First-principles data

[DFT (r2SCAN)] tetragonal Al6 Nb1 W1 (P4/mmm): unscreened plasma energy of free electrons = 3.11 eV, least unscreened plasma energy over polarisations = 2.90 eV, lowest plasmon = 18.18 eV, sunlight absorbed by an opaque piece = 51 %, daylight through a 10 nm film = 18 %, width of hyperbolic range = 0.00 eV